1. PtAuCd2Ge2 (R-3m): SevenNet-l3i5 (machine-learned potential) elastic modulus C44 7.37 GPa
2. As4Ga3In (P3m1, trigonal): GGA-PBE (remark: doubtful) elastic modulus C44 27.98 GPa, Hill-averaged Poisson ratio 0.262, HV (empirical estimate) 4.813 GPa, polycrystalline longitudinal sound velocity 4.381 km/s, transverse sound velocity vt of the polycrystalline aggregate 2.489 km/s, θD from the mean sound velocity 281.1 K
3. NiPd (P-6m2, hexagonal): EAM (force field) elastic modulus C44 34.74 GPa, Hill-averaged Poisson ratio 0.363, polycrystalline longitudinal sound velocity 4.541 km/s, transverse sound velocity vt of the polycrystalline aggregate 2.103 km/s, θD from the mean sound velocity 298.0 K
4. GeHf2O8Si (I-4, tetragonal): MACE-MPA-0 (machine-learned potential) elastic modulus C44 76.53 GPa, Hill-averaged Poisson ratio 0.311, polycrystalline longitudinal sound velocity 6.669 km/s, transverse sound velocity vt of the polycrystalline aggregate 3.494 km/s, θD from the mean sound velocity 535.5 K
5. hcp Cu (P63/mmc, hexagonal): EAM (force field) elastic modulus C44 29.25 GPa
6. YGa2N3 (P-3m1): MACE-MPA-0 (machine-learned potential) elastic modulus C44 53.86 GPa, Hill-averaged Poisson ratio 0.389, polycrystalline longitudinal sound velocity 5.734 km/s, transverse sound velocity vt of the polycrystalline aggregate 2.444 km/s, θD from the mean sound velocity 366.0 K
7. B2 YAu (Pm-3m), on the lattice of YZn: GGA-PBEsol elastic modulus C44 41.84 GPa, Hill-averaged Poisson ratio 0.342, polycrystalline longitudinal sound velocity 3.799 km/s, transverse sound velocity vt of the polycrystalline aggregate 1.861 km/s, θD from the mean sound velocity 222.8 K
8. BaF4Sr (R-3m, rhombohedral): PET-MAD-S 1.6 (machine-learned potential) elastic modulus C44 32.07 GPa, Hill-averaged Poisson ratio 0.298, polycrystalline longitudinal sound velocity 4.812 km/s, transverse sound velocity vt of the polycrystalline aggregate 2.579 km/s, θD from the mean sound velocity 327.3 K
9. Sc2ZnSn (P4/mmm): SevenNet-l3i5 (machine-learned potential) (remark: doubtful: it relaxed to a cell whose proportions differ from the given one's by over 8%) elastic modulus C44 17.43 GPa, Hill-averaged Poisson ratio 0.405, polycrystalline longitudinal sound velocity 3.911 km/s, transverse sound velocity vt of the polycrystalline aggregate 1.560 km/s, θD from the mean sound velocity 191.3 K
10. Se2Si (I-42d, tetragonal): PET-OMat-S (machine-learned potential) elastic modulus C44 20.03 GPa, Hill-averaged Poisson ratio 0.220, polycrystalline longitudinal sound velocity 3.092 km/s, transverse sound velocity vt of the polycrystalline aggregate 1.852 km/s, θD from the mean sound velocity 201.4 K
11. AlAs4Ga6P3 (R3m, rhombohedral): GFN1-xTB (tight binding) elastic modulus C44 29.67 GPa
12. Ga5AlN5P (P3m1): PET-OMAD-S (machine-learned potential) elastic modulus C44 74.75 GPa
13. YBr (P-3m1), on the lattice of YI: rVV10 elastic modulus C44 1.25 GPa
14. SSe2Y2 (P-6m2, hexagonal): PET-OMat-S (machine-learned potential) elastic modulus C44 9.86 GPa
15. InGaSb2 (P3m1): GGA-PBE elastic modulus C44 18.66 GPa
16. Ag2Bi (P6/mmm, hexagonal): PET-OMAD-S (machine-learned potential) elastic modulus C44 13.05 GPa, Hill-averaged Poisson ratio 0.394, polycrystalline longitudinal sound velocity 3.089 km/s, transverse sound velocity vt of the polycrystalline aggregate 1.294 km/s, θD from the mean sound velocity 157.2 K